Calculated properties

Formula; Case; Method; Remark; Result
aqueous conversion of [Au(H₂O)₂]⁺ and NH₂OH into [Au(NH₂OH)(H₂O)]⁺ and H₂O; ligand, in any protonation state: hydroxylamine; ωB97M-V/SMD//B3LYP-D4 with 12 explicit outer waters plus a DLPNO-CCSD(T) correction found without them; "the same calculation in ωB97M-V/SMD missed its lab check; the method's mean absolute error on like measurements is 2.3 log units"; log stability constant (log₁₀ K) at 25 °C 10.7
ligand substitution [Cu(H₂O)₆]²⁺ + C₅H₅N ⇄ [Cu(C₅H₅N)(H₂O)₄]²⁺ + 2 H₂O in aqueous medium; ligand, in any protonation state: pyridine; r²SCAN-D4/SMD//B3LYP-D4 with 12 explicit outer waters; "the same calculation in ωB97M-V/SMD missed its lab check; the method's mean absolute error on like measurements is 1.9 log units"; log stability constant (log₁₀ K) at 25 °C 7.0
anation of [Au(H₂O)₄]³⁺ by CH₂N₅⁻ in aqueous medium to yield [Au(CH₃N₅)(OH)(H₂O)₂]²⁺ and H₂O; ligand, in any protonation state: 5-aminotetrazolate; r²SCAN-D4/SMD//B3LYP-D4 with 12 explicit outer waters; "the same calculation in ωB97M-V/SMD missed its lab check; the method's mean absolute error on like measurements is 1.9 log units"; log stability constant (log₁₀ K) at 25 °C 16.1
the aqueous equilibrium [Fe(NH2OH)(H2O)5]²⁺ + NH2OH ⇌ [Fe(NH2OH)2(H2O)4]²⁺ + H2O; ligand, in any protonation state: hydroxylamine; PBE0-D3(BJ)/SMD//B3LYP-D4 with no outer waters; "the same calculation in ωB97M-V/SMD missed its lab check; the method's mean absolute error on like measurements is 8.8 log units"; log stability constant (log₁₀ K) at 25 °C 1.2
aqueous-phase ligand exchange [Zn(H₂O)₆]²⁺ + HPO₄²⁻ → [Zn(HPO₄)(H₂O)₅] + H₂O; ligand, in any protonation state: phosphate; r²SCAN-D4/SMD//B3LYP-D4 with 12 explicit outer waters; "the same calculation in ωB97M-V/SMD missed its lab check; the method's mean absolute error on like measurements is 1.9 log units"; log stability constant (log₁₀ K) at 25 °C 5.4
reaction [Co(C₂H₄NO₂)(H₂O)₄]⁺ + C₂H₄NO₂⁻ ⇌ [Co(C₂H₄NO₂)₂(H₂O)₂] + 2 H₂O in aqueous solution; ligand, in any protonation state: glycinate; LC-ωPBE-D3(BJ)/SMD//B3LYP-D4 with no outer waters; "the same calculation in ωB97M-V/SMD missed its lab check; the method's mean absolute error on like measurements is 8.8 log units"; log stability constant (log₁₀ K) at 25 °C 11.0
aqueous equilibrium [Ce(H2O)9]⁴⁺ + C2H4NO2⁻ ⇌ [Ce(C2H5NO2)(OH)(H2O)5]³⁺ + 3 H2O; ligand, in any protonation state: glycinate; LC-ωPBE-D3(BJ)/SMD//B3LYP-D4 with no outer waters; "the same calculation in ωB97M-V/SMD missed its lab check; the method's mean absolute error on like measurements is 8.8 log units"; log stability constant (log₁₀ K) at 25 °C 31.2
reaction [Pd(NH₃)₂(H₂O)₂]²⁺ + NH₃ ⇌ [Pd(NH₃)₃(H₂O)]²⁺ + H₂O in aqueous solution; -; r²SCAN-D4/SMD//B3LYP-D4 with 12 explicit outer waters; "the same calculation in ωB97M-V/SMD missed its lab check; the method's mean absolute error on like measurements is 1.9 log units"; log stability constant (log₁₀ K) at 25 °C 10.2
anation of [In(H₂O)₆]³⁺ by HS⁻ in aqueous medium to yield [In(HS)(H₂O)₅]²⁺ and H₂O; ligand, in any protonation state: sulfide; r²SCAN-D4/SMD//B3LYP-D4 with no outer waters; "the same calculation in ωB97M-V/SMD missed its lab check; the method's mean absolute error on like measurements is 8.8 log units"; log stability constant (log₁₀ K) at 25 °C 22.2
reaction of [Zn(NH₃)₄]²⁺ with NH₃ in water to give [Zn(NH₃)₅]²⁺; -; ωB97M-V/SMD//B3LYP-D4 with 12 explicit outer waters plus a DLPNO-CCSD(T) correction found without them; "the same calculation in ωB97M-V/SMD missed its lab check; the method's mean absolute error on like measurements is 2.3 log units"; log stability constant (log₁₀ K) at 25 °C -0.4
ligand substitution in water (C₆H₄O₂²⁻ + [Cr(H₂O)₆]³⁺ ⇌ [Cr(C₆H₄O₂)(H₂O)₄]⁺ + 2 H₂O); ligand, in any protonation state: catecholate; ωB97M-V/C-PCM//B3LYP-D4 with no outer waters; the same calculation in ωB97M-V/SMD missed its lab check; log stability constant (log₁₀ K) at 25 °C 63.9
the aqueous equilibrium [Cu(H2O)4]⁺ + CH4N2O ⇌ [Cu(CH4N2O)(H2O)2]⁺ + 2 H2O; ligand, in any protonation state: urea; ωB97M-V/SMD//B3LYP-D4 with 12 explicit outer waters; "this method missed its lab check; the method's mean absolute error on like measurements is 1.8 log units"; "log stability constant (log₁₀ K) at 25 °C 0.4; ΔrG⦵(25 °C) -2.2 kJ mol⁻¹"
complexation reaction [CeF₃(H₂O)₃] + F⁻ ⇌ [CeF₄(H₂O)₂]⁻ + H₂O in aqueous solution; -; r²SCAN-D4/SMD//B3LYP-D4 with no outer waters; "the same calculation in ωB97M-V/SMD missed its lab check; the method's mean absolute error on like measurements is 8.8 log units; Ce's f orbital was held fixed, which can move it by several kJ/mol"; log stability constant (log₁₀ K) at 25 °C 12.4
reaction [IrCl₂(H₂O)₄]⁺ + Cl⁻ ⇌ [IrCl₃(H₂O)₃] + H₂O in aqueous solution; -; DLPNO-CCSD(T)/CBS//B3LYP-D4 plus ωB97M-V/SMD solvation with no outer waters; "the same calculation in ωB97M-V/SMD missed its lab check; the method's mean absolute error on like measurements is 9.5 log units"; log stability constant (log₁₀ K) at 25 °C 14.2
anation of [Ce(H₂O)₈]³⁺ by C₂H₃O₂⁻ in aqueous medium to yield [Ce(C₂H₃O₂)(H₂O)₇]²⁺ and H₂O; ligand, in any protonation state: acetate; PBE0-D3(BJ)/SMD//B3LYP-D4 with no outer waters; "the same calculation in ωB97M-V/SMD missed its lab check; the method's mean absolute error on like measurements is 8.8 log units"; log stability constant (log₁₀ K) at 25 °C 6.9
aqueous complex formation ([Zn(H₂O)₆]^2+ + C₂H₃N₄^- = [Zn(C₂H₃N₄)(H₂O)₅]^+ + H₂O); ligand, in any protonation state: 3-amino-1,2,4-triazole; DLPNO-CCSD(T)/CBS//B3LYP-D4 plus ωB97M-V/SMD solvation with no outer waters; "the same calculation in ωB97M-V/SMD missed its lab check; the method's mean absolute error on like measurements is 9.5 log units"; log stability constant (log₁₀ K) at 25 °C 8.3
reaction [Co(H₂O)₆]²⁺ + C₂H₃N ⇌ [Co(C₂H₃N)(H₂O)₅]²⁺ + H₂O in aqueous solution; ligand, in any protonation state: acetonitrile; ωB97M-V/SMD//B3LYP-D4 with 12 explicit outer waters; "this method missed its lab check; the method's mean absolute error on like measurements is 1.8 log units"; "log stability constant (log₁₀ K) at 25 °C 1.0; ΔrG⦵(25 °C) -5.4 kJ mol⁻¹"
aqueous complexation reaction [Ru(H₂O)₆]3+ + C₃H₄N₂ = [Ru(C₃H₄N₂)(H₂O)₅]3+ + H₂O; ligand, in any protonation state: pyrazole; PBE0-D3(BJ)/SMD//B3LYP-D4 with no outer waters; "the same calculation in ωB97M-V/SMD missed its lab check; the method's mean absolute error on like measurements is 8.8 log units"; log stability constant (log₁₀ K) at 25 °C 11.3
anation of [Y(H₂O)₈]³⁺ by H₂PO₄⁻ in aqueous medium to yield [Y(H₂PO₄)(H₂O)₇]²⁺ and H₂O; ligand, in any protonation state: phosphate; r²SCAN-D4/SMD//B3LYP-D4 with 12 explicit outer waters; "the same calculation in ωB97M-V/SMD missed its lab check; the method's mean absolute error on like measurements is 1.9 log units"; log stability constant (log₁₀ K) at 25 °C 1.9
the aqueous equilibrium [Al(H3SiO4)(H2O)5]²⁺ + H3SiO4⁻ ⇌ [Al(H3SiO4)2(H2O)4]⁺ + H2O; ligand, in any protonation state: silicate; DLPNO-CCSD(T)/CBS//B3LYP-D4 plus ωB97M-V/SMD solvation with no outer waters; "the same calculation in ωB97M-V/SMD missed its lab check; the method's mean absolute error on like measurements is 9.5 log units"; log stability constant (log₁₀ K) at 25 °C 17.2
reaction [Fe(H₂O)₆]³⁺ + C₅HF₆O₂⁻ ⇌ [Fe(C₅HF₆O₂)(H₂O)₄]²⁺ + 2 H₂O in aqueous solution; ligand, in any protonation state: hexafluoroacetylacetonate; ωB97M-V/SMD//B3LYP-D4 with no outer waters; "this method missed its lab check; the method's mean absolute error on like measurements is 8.1 log units"; "log stability constant (log₁₀ K) at 25 °C 12.2; ΔrG⦵(25 °C) -69.7 kJ mol⁻¹"
binding of F⁻ to [Mg(H₂O)₆]²⁺ in aqueous solution to form [MgF(H₂O)₅]⁺ and H₂O; -; ωB97M-V/SMD//B3LYP-D4 with 12 explicit outer waters; "this method missed its lab check; the method's mean absolute error on like measurements is 1.8 log units"; "log stability constant (log₁₀ K) at 25 °C 3.6; ΔrG⦵(25 °C) -20.5 kJ mol⁻¹"
aqueous reaction of [Cu(H₂O)₄]⁺ with C₅H₅N to form [Cu(C₅H₅N)(H₂O)₂]⁺ and 2 H₂O; ligand, in any protonation state: pyridine; r²SCAN-D4/SMD//B3LYP-D4 with no outer waters; "the same calculation in ωB97M-V/SMD missed its lab check; the method's mean absolute error on like measurements is 8.8 log units"; log stability constant (log₁₀ K) at 25 °C 7.9
the aqueous equilibrium [MnF2(H2O)4]⁺ + F⁻ ⇌ [MnF3(H2O)3] + H2O; -; ωB97M-V/C-PCM//B3LYP-D4 with no outer waters; the same calculation in ωB97M-V/SMD missed its lab check; log stability constant (log₁₀ K) at 25 °C 19.5